Crystal & Space group & Case & Theory & Result \\
\hline
B2 FeCo & Pm-3m & neutral Co vacancy & r²SCAN & total magnetic moment difference (cell with one vacancy minus perfect cell) -2.2 μB \\
Ga$_{3}$Mg$_{3}$Ni & C2/m & - & r²SCAN & net magnetic moment μ 0.00 μB per atom \\
SrMg5Ge2 & Immm & anion: Ge & r²SCAN & ΔE$_{hydrolysis}$ (to GeH$_{4}$) -2.39 eV per H₂O \\
RuSc$_{2}$ & Fd$\bar{3}$m & - & GGA-PBEsol & D$_{calc}$ 5.73 g cm⁻³; formation energy ΔE$_{cp}$ relative to the most competing phases 83 meV per atom; Fermi-level density of states 0.71 per eV per atom \\